First-principles data

[r²SCAN+rVV10] HgBe2F6 (C2/c): electron DOS mass = 0.82 m_0, electron effective mass in the lightest direction = 0.71 m_0, electron effective mass in the heaviest direction = 1.17 m_0, energy separation to the next conduction band at the CBM = 1.38 eV, hole density-of-states effective mass = 12.25 m_0, hole effective mass in the lightest direction = 5.29 m_0
[r²SCAN+rVV10] vacancy-ordered double perovskite K2TiCl6: electron DOS mass = 10.19 m_0, electron effective mass in the lightest direction = 3.02 m_0, electron effective mass in the heaviest direction = 3.02 m_0, energy separation to the next conduction band at the CBM = 0.40 eV, hole density-of-states effective mass = 7.04 m_0, hole effective mass in the lightest direction = 1.76 m_0
[r²SCAN+rVV10] PbSnO3 (R-3): electron DOS mass = 3.44 m_0, electron effective mass in the lightest direction = 0.62 m_0, electron effective mass in the heaviest direction = 2.20 m_0, energy separation to the next conduction band at the CBM = 1.83 eV, hole density-of-states effective mass = 5.65 m_0, hole effective mass in the lightest direction = 1.19 m_0